First-principles data

Ba6Se4S [C2/m, No. 12], +2% biaxial strain in the (100) plane, other dimensions held by PBEsol -> strain energy 5.965 meV/atom, mean in-plane stress (negative in compression) 1.354 GPa
Pb5CdSeTe5 [P3m1, No. 156], -0.8% biaxial strain in the (0001) plane by PET-OMAD-S (machine-learned potential) -> strain energy 0.591 meV/atom, mean in-plane stress (negative in compression) -0.373 GPa
Ag3Au3In2 [C2], +1% biaxial strain in the (001) plane by MACE-MPA-0 (machine-learned potential) -> strain energy 1.060 meV/atom, mean in-plane stress (negative in compression) 0.899 GPa
tetragonal tin(II) oxide, +2.4% uniaxial strain along [110], other dimensions held by rVV10 -> strain energy 5.129 meV/atom, uniaxial tensile stress (negative in compression) 3.587 GPa
β-tridymite SiO2 [P63/mmc], +2.4% shear strain between [1-100] and [0001] by PBEsol -> strain energy 1.376 meV/atom, τ 1.053 GPa
CsScMnI6 [P312], +3% biaxial strain in the (0001) plane by CHGNet 0.3.0 (machine-learned potential) -> strain energy 3.313 meV/atom, mean in-plane stress (negative in compression) 0.362 GPa
TiWAlC [P-6m2, No. 187], +1% uniaxial strain along [1-100] by PET-MAD-S 1.6 (machine-learned potential) -> strain energy 1.090 meV/atom, uniaxial tensile stress (negative in compression) 2.657 GPa
Nb2TaSiGe5 [C2, No. 5], -1.2% biaxial strain in the (001) plane by PET-OMat-S (machine-learned potential) -> strain energy 4.041 meV/atom, mean in-plane stress (negative in compression) -3.387 GPa
FeIr3Ga2 [P4/mmm, No. 123], +2% biaxial strain in the (110) plane by SevenNet-0 (machine-learned potential) -> strain energy 8.195 meV/atom, mean in-plane stress (negative in compression) 4.375 GPa
Ni3Sn [P63/mmc], +1% uniaxial strain along [0001] by MACE-MPA-0 (machine-learned potential) -> strain energy 0.842 meV/atom, uniaxial tensile stress (negative in compression) 2.094 GPa
L12 Fe3Pt [Pm-3m, No. 221], +4.5% uniaxial strain along [110], other dimensions held by r²SCAN (remark: doubtful) -> strain energy 11.81 meV/atom
Sr2Rh2GeSi [P4mm, No. 99], -1% biaxial strain in the (001) plane by vdW-DF3-opt1 (remark: doubtful) -> strain energy 1.778 meV/atom